Computed values

[r2SCAN+rVV10] a single Mn adatom on Ag(100): adatom–Ag bond length (shortest) at the most stable site = 2.70 Å, height above the topmost atom of the clean surface at the most stable adsorption site = 1.73 Å, q_Bader at the most stable adsorption site = 0.57 e, Hirshfeld spin moment (absolute value) of the adsorbed atom at its global-minimum adsorption site = 4.98 Bohr magnetons